Computed values

* BN (F-43m), Si on B's site next to a vacancy of N, charge +2: DFT-r2SCAN (remark: the vacancy's electrons may be shared out unevenly) q_Bader(B) averaged over 3 atoms 2.1 Å from the defect center 2.03 e, q_Bader(N) averaged over 3 atoms 2.1 Å from the defect center -2.23 e, q_Bader(N) averaged over 6 atoms 2.6 Å from the defect center -2.20 e, q_Bader(N) averaged over 3 atoms 3.1 Å from the defect center -2.20 e
* β-silicon nitride (P6_3/m, No. 176), P_Si-B_Si associate, charge +1, spin 1/2, about C1 symmetry, nucleus: B with 4 N at 1.56 to 1.71 Å, part of the defect, 1.71 Å from the atom with the most spin: DFT-HSE06 (remark: in a test radical the isotropic part was over 25% off the all-electron value) smallest-magnitude principal value of the ¹¹B hyperfine tensor -11.1 MHz, intermediate-magnitude principal value of the ¹¹B hyperfine tensor -16.0 MHz, ¹¹B hyperfine tensor eigenvalue of largest magnitude -16.8 MHz, core contribution to A_iso(¹¹B) 1.63 MHz
* amorphous InGaZnO4, Ga atom (neighbours O at 1.78, 1.85 and 1.89 Å; nearest metal Ga at 3.00 Å; 1.9 Å from the defect) with the most spin in its sphere at an O vacancy (charge +1; the missing O was bonded to 1 In, 1 Ga and 2 Zn; nearest metals Ga at 1.9 Å, Zn at 2.2 Å, Zn at 2.3 Å, In at 2.5 Å and Zn at 3.3 Å): LAK on r2SCAN geometries (remark: not checked against measurements; a learned potential made the glass; it may ionize in a larger cell; the isotropic part lacks core polarization; this form is never the stable one in HSE06) ⁶⁹Ga Fermi-contact hyperfine constant 1690 MHz, gallium-69 principal hyperfine value of least magnitude 1625 MHz, intermediate-magnitude principal value of the ⁶⁹Ga hyperfine tensor 1627 MHz, largest-magnitude principal value of the ⁶⁹Ga hyperfine tensor 1819 MHz
* single adatom of Ru at a step of type A (square microfacet) on Ru(0001), its edge row having Zn in every third site: transition-state theory on r2SCAN+rVV10 with PBEsol's prefactor (remark: this method missed its lab check on barriers; the adatom is metastable, as it's lower once it enters or rearranges the surface; the slab's magnetism may be an artefact; the added element's arrangement is assumed) terrace hopping rate per path at 25 °C 100 s⁻¹, terrace hopping rate per path at 100 °C 13000 s⁻¹, terrace hopping rate per path at 250 °C 3.3e+06 s⁻¹, terrace hopping rate per path at 400 °C 7.2e+07 s⁻¹
* clean Ru(0001) surface versus an a-HfO2 surface with 6.7 OH groups per nm², initial uptake of (cyclopentadienyl)tris(dimethylamido)hafnium after the inhibitor N,N-dimethylaniline (100 Pa; a full layer wherever it stays), precursor at 10 Pa: transition-state theory on rev-vdW-DF2//r2SCAN+rVV10 (no better than guessing on published processes) (remark: this method missed its lab check on sticking probabilities; first steps on ideal surfaces, not a film's selectivity; one patch of a glass that a learned potential made; this approach missed its lab check on selectivity; uptake on Ru(0001) may be too high) log10 of the uptake selectivity for Ru(0001) over HfO2 (ratio of rates) at 150 °C -18.4, log10 of the uptake selectivity for Ru(0001) over HfO2 (ratio of rates) at 250 °C -17.0, log10 of the uptake selectivity for Ru(0001) over HfO2 (ratio of rates) at 350 °C -15.7
* SiH3 on O-precovered Ir(111) (quarter monolayer, fcc hollows, 2×2 periodicity), coverage 0.98 per nm², reacted: split into Si (on Ir and O), OH (with O from the surface, unbound) and 2 × H (on Ir), 3 Si-H bonds opened: rev-vdW-DF2 (remark: not checked against measurements; other products may be lower) E_ads for reactive adsorption from the gas phase (negative if exothermic) -5.75 eV
* antipolar orthorhombic (Pbca) HfO2 with Te on 6.25% of the cation sites, stress-free, one quasi-random Hf30Te2O64 cell: DFT (LDA) (remark: not checked against measurements) min(apc, bpc, cpc) 4.967 Å, intermediate pseudo-cubic cell parameter 5.022 Å, longest pseudocubic axis 5.191 Å
* Mo(N(CH3)2)3 adsorbed on Mo(110): rev-vdW-DF2 minimum Mo(ads)-Mo(surf) bond distance 2.38 Å, smallest bond length between N of the adsorbate and Mo of the surface 2.17 Å, max. Mo-N bond length (adsorbate) 2.19 Å, max. C-N bond length (adsorbate) 1.48 Å
* bare Ru(0001) against amorphous Si3N4 having 4.3 NH2 and 4.3 NH sites per nm², initial uptake of bis(ethylcyclopentadienyl)ruthenium after the inhibitor butylamine (100 Pa; a full layer wherever it stays), precursor at 10 Pa: transition-state theory on optB88-vdW//r2SCAN+rVV10 (no better than guessing on published processes) (remark: r2SCAN+rVV10 missed its lab check on sticking probabilities; first steps on ideal surfaces, not a film's selectivity; one patch of a glass that a learned potential made; the limits are for a further step that takes 1 s or no time; the slab has a lower form; this approach missed its lab check on selectivity; uptake on Ru(0001) is rough; uptake on Si3N4 is rough) lower limit of log_10[R_uptake(Ru(0001))/R_uptake(Si3N4)] at 150 °C -6.0, upper limit of log10(R_Ru(0001)/R_Si3N4) for uptake at 150 °C 13.0
* SiF4/chlorinated m-HfO2(-111) with 2.3 terminal + 6.9 bridging Cl nm⁻², coverage 0.76 per nm², intact: r2SCAN+rVV10 (remark: not checked against measurements) energy of adsorption, negative when adsorption is favorable -0.29 eV
* ZnO (zinc oxide), point defect Cl_O, with the pure elements as reservoirs: rev-vdW-DF2 with HSE06 band edges (remark: not converged with the cell's size; not checked against measurements) ΔHf (EF = E_VBM + Eg/2) 0.88 eV, most stable charge state with the Fermi level at midgap 1 e
* a-InGaZnO (In:Ga:Zn = 3:1:2), 11 O atoms (those within 4 Å of the defect) at an O vacancy (charge 0; the missing O was bonded to 1 In, 1 Ga and 2 Zn; nearest metals In at 1.4 Å, Zn at 1.8 Å, Zn at 2.6 Å, Ga at 3.0 Å and Ga at 3.6 Å): DFT-r2SCAN (remark: not checked against measurements; a learned potential made the glass) initial-state contribution to the mean oxygen 1s binding-energy shift from the same atoms in the absence of the defect -0.13 eV